| compound | case | method | remark | result |
|---|---|---|---|---|
| interstitial O near the interface of amorphous HfO2 on amorphous InGa3Zn2O8 | 0.7 Å into the amorphous HfO2 from interface 1, bonded to 1 O at charge +2, bonded to 2 Hf + 2 Zn at charge -2 | TASK | one site in one model; a metastable level in HSE06; includes a wider rearrangement of the stack; not converged with the cell's size; the same calculation in HSE06 missed its lab check | trap energy E$_{T}$ − E$_{V}$ for the 0/-1 transition, with respect to the a-InGa$_{3}$Zn$_{2}$O$_{8}$ valence band 1.26 eV |
| diffusion of the interstitial B along the coincidence interface of C54 TiSi2(001) with Si-terminated 3C-SiC(111) | matched at 3:7 surface cells, rotated by 10.7°, SiC strained by 1.6% and 1%, with a the shortest axis and c the longest | r2SCAN meta-GGA | this method missed its lab check; an idealized interface | segregation energy relative to the same defect in bulk TiSi$_{2}$ (negative = favourable) -0.42 eV |